Simulation summary

formula, space group, theory, remark, result
CdAlInS₂Te₂, C2, DFT (LDA), doubtful: it includes the strain energy of another functional's geometry, formation energy -0.58 eV per atom
FeMoSe₄Cl, P4/nmm, sX-LDA, -, magnetic moment 0.00 μB per atom